cubic V6WAl (Pm-3, #200) / DFT (r2SCAN) / colour CIELAB (L*): 82 / colour CIELAB (a*): 2 / colour CIELAB (b*): 4 / colour CIELAB (C*): 4
hexagonal Ce5Al (P6/mmm, #191) / DFT (r2SCAN) / colour CIELAB (L*): 84 / colour CIELAB (a*): -1 / colour CIELAB (b*): 3 / colour CIELAB (C*): 3
Sr2Ni2In3 (C2/m) / DFT (r2SCAN) / colour CIELAB (L*): 77 / colour CIELAB (a*): 0.00 / colour CIELAB (b*): 3 / colour CIELAB (C*): 3
orthorhombic MnRh2IrO8 (Cmmm, #65) / r²SCAN+U / colour CIELAB (L*): 60 / colour CIELAB (a*): 3 / colour CIELAB (b*): -3 / colour CIELAB (C*): 5